DFT results

fibrous red P (space group P-1), Si on P's site, site 2i at 0.08 0.42 0.07, in the growth that favours it most | r²SCAN+rVV10 with HSE06 band edges | formation energy at the VBM for charge state +1 0.43 eV | formation energy at the VBM for charge state 0 1.25 eV | formation energy at the VBM for charge state -1 2.52 eV
Ga2TeS2 (space group Cc), Te on S's site, site 4a at 0.03 0.41 0.11 | r²SCAN+rVV10 with HSE06 band edges | unpaired-spin count for q = +1 1 | unpaired-spin count for q = 0 0.00 | unpaired-spin count for q = -2 0.00
LaAsS (101) (space group Pnma), outermost layer S (out of LaS), subsurface La (out of LaS) and 2 As | r²SCAN | change in distance of the outermost S atoms from the slab midplane on relaxation -0.11 Å
SrNiF6 (space group R-3m), vacancy on the F sublattice (VF) | r²SCAN with HSE06 band edges | unpaired-spin count for q = +1 0.00 | unpaired-spin count for q = 0 1
polar orthorhombic HfO2, diffusion of interstitial Cu, 1+ charge state | RPA+ on r²SCAN's orbitals (remark: this method missed its lab check) | E_m along [0 0 1] 1.15 eV
EuAl3(BO3)4 (100) (space group C2), outermost layer O, subsurface half a plane of O, AlB, half a plane of O and O, from the bulk band edges | HSE06 | electron affinity (EA) 5.16 eV
Cu2ZnGeTeS3 (20-1) (space group Cm), outermost layer Cu2TeS, subsurface Ge, from the bulk band edges | r²SCAN | electron affinity (EA) 4.92 eV
Ag2CdSnSe3S (11-2) (space group Cm), outermost layer Se, subsurface Sn, Se and Ag, from the bulk band edges | HSE06 | electron affinity (EA) 4.96 eV
TaNbSe (space group P4/nmm) | r²SCAN+rVV10 | calculated 1L band gap 0.00 eV
Al (space group Fm-3m), Sn migration by the vacancy mechanism, fcc, on Al's site, paired with a vacancy of Al | r²SCAN | E_m (3D) 0.89 eV | energy at the top of the highest solute-atom jump 0.44 eV | E_a for diffusion 1.38 eV | formation energy of a vacancy 0.79 eV | vacancy–solute binding energy (positive values indicate attraction) 0.30 eV [expt.: Al (phase not stated): activation energy of diffusion = 28.5 kcal/mol, or 1.24 eV (polycrystal, for Sn, 673 to 873 K, radioactive tracer)]
Ba2MgReO6 (space group Fm-3m), (100) surface, ending in half a plane of Ba over O | r²SCAN | work function 1.36 eV
6H hexagonal perovskite Ba3Cr2MoO9 (10-12), outermost layer Ba (out of BaO2), subsurface half a plane of Ba, 2 O (out of BaO2) and Cr | r²SCAN+U | change in distance of the outermost Ba atoms from the slab midplane on relaxation -0.26 Å